SrSiAs$_2$, (110)-oriented film, ~10 Å thick, indexed on the ordered crystal's axes, outermost As replaced by Bi | PBEsol | IP 4.37 eV
(11$\bar{2}$0) Li$_2$UN$_2$ surface [P$\bar{3}$m1, trigonal], film thickness 3.4 Å | PBEsol | N(E) within ~0.2 eV of E$_F$ 0.952 states/eV per atom | spin polarization around the Fermi energy 73.32 % | highest spin magnetic moment among all atomic sites 1.005 μB
Ti2V2N [P4/mmm] | PET-OMAD-S (machine-learned potential) | bulk modulus B 189 GPa
Pd8Sn [I4/mmm], (110) surface, 17.6 Å film | PBEsol | N(E) within ~0.2 eV of E$_F$ 1.116 states/eV per atom
TiCuAl$_5$ [R3m, rhombohedral] | HSE06 | N(E) within ~0.4 eV of E$_F$ 0.467 states/eV per atom
ZrAuGa, (11-20) film, about 9 Å thick, with Cu for the outermost Au | SOGGA | N(E) within ~0.2 eV of E$_F$ 0.938 states/eV per atom
(101) Sc$_3$Ru$_2$Al surface [P4/mmm, tetragonal], film thickness 6.1 Å | PET-MAD-S 1.6 (machine-learned potential) | specific surface energy 2.11 J/m²
(010) Ca$_2$Ni surface [Pnma, orthorhombic], film thickness 5.9 Å | PBEsol | specific surface energy 0.72 J/m²
β-CuCNS [R3m], Al substituting for Cu, 1 in 8 | PBEsol | ΔE$_{sub}$ 1.59 eV
Ag2Al6AsP3Te4 [Fmm2] | PBEsol | mean atomic volume 25.1 Å³/atom
V$_5$Pd [C2/m, monoclinic] | SevenNet-l3i5 (machine-learned potential) | isotropic shear modulus μ (Hill approximation) 29.21 GPa | VRH Young's modulus 82.65 GPa | ν$_H$ 0.415 | longitudinal sound velocity v$_l$ (polycrystalline) 5.261 km s⁻¹ | transverse wave speed c$_T$ in a polycrystalline solid 2.007 km s⁻¹ | θ$_D$^el 282.7 K
CV2 [Pbcn], (001) surface, 5.0 Å film | TASK | N(E) within ~0.2 eV of E$_F$ 0.500 states/eV per atom
Mg3PtPd [Cmcm], (110) surface, 8.8 Å film | rev-vdW-DF2 (remark: doubtful: it includes the strain energy of another functional's geometry) | specific surface energy 1.22 J/m²
Mg$_3$Zr$_4$ [P6$_3$/m, hexagonal], neutral V$_{Zr}$ (next to 3 Mg and 9 Zr), 28-site supercell, μ_Zr at the Zr-rich limit | PET-OMat-S (machine-learned potential) | defect formation enthalpy ΔH$_f$ 1.90 eV
La$_9$In$_3$N$_2$ [P$\bar{3}$m1, trigonal] | HSE12s | N(E) within ~0.4 eV of E$_F$ 0.653 states/eV per atom
Ti$_2$Ta$_5$Nb [I4/mmm, tetragonal] | HSE12s | N(E) within ~0.4 eV of E$_F$ 1.269 states/eV per atom
Cd$_3$ZnSe$_2$Te$_2$ [Pm, monoclinic], Cl$_{Se}$ (next to 3 Cd and 1 Zn), site fraction 1/8 | r2SCAN+SOC (remark: doubtful: it includes the strain energy of another functional's geometry) | ΔE$_{sub}$ 0.84 eV
AuCu3-type PuAl$_3$, neutral Pu$_{Al}$, supercell size: 32 atoms | r2SCAN (remark: not the ground state) | N(E) within ~0.4 eV of E$_F$ 0.902 states/eV per atom | spin polarization around the Fermi energy 52.78 % | net spin magnetisation per cell 48.41 μB | highest spin magnetic moment among all atomic sites 5.472 μB
(100) Sc$_3$Pd$_7$ surface [C2/m, monoclinic], film thickness 14.1 Å | HSE12s | theoretical E$_{gap}$ 0.00 eV
MnCo4Ni4 [I4/mmm] | PET-OMat-S (machine-learned potential) | isotropic shear modulus μ (Hill approximation) 87.51 GPa | VRH Young's modulus 222.9 GPa | elastic stiffness c11 307.3 GPa | elastic stiffness c12 50.73 GPa | elastic stiffness c13 130.7 GPa | elastic stiffness c33 239.1 GPa
CaCu2GeSe4 [I-42m], (100) surface, 12.2 Å film | LDA | IP 4.87 eV
HfZrO$_4$ [I4$_1$/a, tetragonal], neutral H$_{i}$, 24-atom cell, μ$_i$ = μ$_i$(pure element) | SevenNet-0+D3(BJ) (machine-learned potential) | defect formation enthalpy ΔH$_f$ 1.65 eV
Sc$_2$Cu$_2$In [P4/mbm, tetragonal] | PBEsol | mean atomic volume 17.4 Å³/atom
Ba6O5F [C2/m], As substituting for O (site 2 of 3), 1 in 15 | PBEsol | ΔE$_{sub}$ 4.16 eV
Hf$_4$PtPd [P4/mmm, tetragonal], Zn$_{Pt}$, site fraction 1/4 | PBEsol | ΔE$_{sub}$ 1.77 eV
InGaSe$_3$ [C2/m, monoclinic] | EV93 | electron effective mass 0.19 m_0
WMoCrC$_3$ [P$\bar{6}$, hexagonal] | PBEsol | N(E) within ~0.4 eV of E$_F$ 0.266 states/eV per atom
(001) Ti$_3$Cu$_2$O surface [P4$_1$32, cubic], film thickness 5.0 Å | vdW-DF-cx | N(E) within ~0.2 eV of E$_F$ 1.020 states/eV per atom
Nb2GaC [R-3m], (11-20) surface, 7.8 Å film | HSE06 | WF 3.49 eV
(110) TiRuFeAl surface [F$\bar{4}$3m, cubic], film thickness 4.2 Å | r2SCAN (remark: doubtful) | N(E) within ~0.2 eV of E$_F$ 0.696 states/eV per atom | spin polarization around the Fermi energy -32.89 % | highest spin magnetic moment among all atomic sites 2.621 μB
Sc2NS [P63/mmc], (11-20) surface, 6.6 Å film | HSE06 (remark: doubtful: it includes the strain energy of another functional's geometry) | specific surface energy 1.68 J/m²
Y$_8$P$_3$Se$_4$S [R$\bar{3}$m, rhombohedral], neutral P$_{i}$, 32-atom cell, μ$_i$ = μ$_i$(pure element) | r2SCAN | defect formation enthalpy ΔH$_f$ 2.22 eV